DFT results

Within r2SCAN+DMFT at 600 K with a fixed double counting, paramagnetic, Co<sub>2</sub>Al<sub>9</sub> (space group P2<sub>1</sub>/c) is found to have a calculated paramagnetic-phase band gap from dynamical mean-field theory of 0.0 eV, a DMFT mass enhancement 1/Z of 1.07, a largest single-axis instantaneous local moment from dynamical mean-field theory of 1.25 μB and a largest long-time local moment (z component, paramagnetic DMFT) of 0.04 μB.
Within r2SCAN+DMFT at 600 K with a fixed double counting, paramagnetic, Mg<sub>6</sub>Sc<sub>7</sub>Ti<sub>5</sub>S<sub>24</sub> (space group P-3m1) (double counting: fixed, bands: r2scan, kelvin: 600) is found to have a calculated paramagnetic-phase band gap from dynamical mean-field theory of 0.0 eV, a largest long-time local moment (z component, paramagnetic DMFT) of 0.66 μB and a largest single-axis instantaneous local moment from dynamical mean-field theory of 1.53 μB.
NbMnSb (space group F-43m) (double counting: fixed, bands: pbesol, kelvin: 600) was studied in PBEsol+DMFT at 600 K with a fixed double counting, paramagnetic, where its calculated paramagnetic-phase band gap from dynamical mean-field theory equals 0.0 eV, its DMFT mass enhancement 1/Z equals 2.61, its Sommerfeld coefficient γ per formula unit from DMFT equals 39.3 mJ/(mol K²), its largest long-time local moment (z component, paramagnetic DMFT) equals 1.17 μB and its largest single-axis instantaneous local moment from dynamical mean-field theory equals 2.20 μB.
Within r2SCAN+DMFT at 600 K, paramagnetic, Mn<sub>2</sub>HgCd (space group P4/mmm) (double counting: following, bands: r2scan, kelvin: 600) is found to have a calculated paramagnetic-phase band gap from dynamical mean-field theory of 0.0 eV, a largest long-time local moment (z component, paramagnetic DMFT) of 3.80 μB and a largest single-axis instantaneous local moment from dynamical mean-field theory of 3.90 μB.
Within r2SCAN+DMFT at 600 K with a fixed double counting, paramagnetic, TiNbMn4SnSb (space group P4/mmm) (double counting: fixed, bands: r2scan, kelvin: 600) is found to have a calculated paramagnetic-phase band gap from dynamical mean-field theory of 0.0 eV, a largest long-time local moment (z component, paramagnetic DMFT) of 0.88 μB and a largest single-axis instantaneous local moment from dynamical mean-field theory of 2.17 μB.
Within r2SCAN+DMFT at 600 K, paramagnetic, MgVSiO<sub>4</sub> (space group Imma) (double counting: following, kelvin: 600) is found to have a calculated paramagnetic-phase band gap from dynamical mean-field theory of 2.6 eV, a largest long-time local moment (z component, paramagnetic DMFT) of 2.89 μB and a largest single-axis instantaneous local moment from dynamical mean-field theory of 2.97 μB.
Within r2SCAN+DMFT at 600 K with a fixed double counting, paramagnetic, Fe<sub>4</sub>CoB<sub>3</sub> (space group Fmm2) is found to have a calculated paramagnetic-phase band gap from dynamical mean-field theory of 0.0 eV.
D03 Fe<sub>3</sub>Ga (double counting: fixed, bands: r2scan, kelvin: 300) was studied in r2SCAN+DMFT at 300 K with a fixed double counting, paramagnetic, where its calculated paramagnetic-phase band gap from dynamical mean-field theory equals 0.0 eV, its largest long-time local moment (z component, paramagnetic DMFT) equals 2.33 μB and its largest single-axis instantaneous local moment from dynamical mean-field theory equals 2.62 μB.
BaCo<sub>2</sub>Ge<sub>2</sub> (space group I4/mmm) (double counting: fixed, kelvin: 600) was studied in r2SCAN+DMFT at 600 K with a fixed double counting, paramagnetic, where its calculated paramagnetic-phase band gap from dynamical mean-field theory equals 0.0 eV and its DMFT mass enhancement 1/Z equals 1.35.
ScNi<sub>3</sub>H (space group P6<sub>3</sub>/mmc) was studied in r2SCAN+DMFT at 600 K with a fixed double counting, paramagnetic, where its calculated paramagnetic-phase band gap from dynamical mean-field theory equals 0.0 eV, its DMFT mass enhancement 1/Z equals 1.20, its Sommerfeld coefficient γ per formula unit from DMFT equals 5.4 mJ/(mol K²), its largest single-axis instantaneous local moment from dynamical mean-field theory equals 0.97 μB and its largest long-time local moment (z component, paramagnetic DMFT) equals 0.04 μB.
Mg<sub>2</sub>CoPd (space group Fm-3m) (double counting: fixed, bands: pbesol, kelvin: 600) was studied in PBEsol+DMFT at 600 K with a fixed double counting, paramagnetic, where its calculated paramagnetic-phase band gap from dynamical mean-field theory equals 0.0 eV, its DMFT mass enhancement 1/Z equals 1.89, its Sommerfeld coefficient γ per formula unit from DMFT equals 11.9 mJ/(mol K²), its largest long-time local moment (z component, paramagnetic DMFT) equals 0.51 μB and its largest single-axis instantaneous local moment from dynamical mean-field theory equals 1.34 μB.
Mn<sub>2</sub>FeGe (space group I-4m2) (double counting: fixed, kelvin: 600) was studied in r2SCAN+DMFT at 600 K with a fixed double counting, paramagnetic, where its calculated paramagnetic-phase band gap from dynamical mean-field theory equals 0.0 eV, its largest long-time local moment (z component, paramagnetic DMFT) equals 2.41 μB and its largest single-axis instantaneous local moment from dynamical mean-field theory equals 2.92 μB.